Q: What does r²SCAN give for nitrogen at the coincidence-lattice interface of ruthenium (0001) with the titanium-terminated (111) face of TiN (A = 1.01 nm² per solute, coincidence lattice of 16:13 surface meshes, azimuthal rotation 13.9°, TiN strained by 0.3% and 0.3%) (remark: not checked against measurements; an idealized interface, with no sites tried inside the TiN; the conductor would break within itself first)?
A: The free-surface segregation energy from an interstitial site in bulk Ru (negative if bound), solute on the TiN fracture surface is -4.52 eV.

Q: What does r²SCAN give for B at the (11-21)[1-100] symmetric tilt grain boundary in hcp Ru (one solute atom per 0.84 nm²) (remark: not checked against measurements; the host has moments that may be an artifact)?
A: The segregation energy of the interstitial solute to the free surface, referenced to an interstitial site in bulk Ru, most favourable site on either fracture surface (negative favours segregation) is -1.90 eV.

Task: estimate the r²SCAN result for interfacial B at coincident Ru(0001)/low-quartz SiO2(0001) (O-terminated) (A = 0.82 nm² per solute, coincidence lattice of 13:4 surface meshes, azimuthal rotation 13.9°, SiO2 strained by -0.9% and -0.9%) (remark: not checked against measurements; an idealized interface, with no sites tried inside the SiO2; the fracture surfaces are metastable; the bare oxygen-rich face may have a lower form).
Answer: energy to move a solute from an interstitial site in bulk Ru to the Ru fracture surface (negative if bound) -1.19 eV

Q: What does r²SCAN give for interfacial H at coincident Ru(0001)/TaN(0001) (WC type, N-terminated) (A = 1.01 nm² per solute, coincidence lattice of 16:13 surface meshes, azimuthal rotation 13.9°, TaN strained by 2.2% and 2.2%) (remark: not checked against measurements; an idealized interface, with no sites tried inside the TaN; the fracture surfaces are metastable)?
A: The energy to move a solute from an interstitial site in bulk Ru to the Ru fracture surface (negative if bound) is -0.96 eV.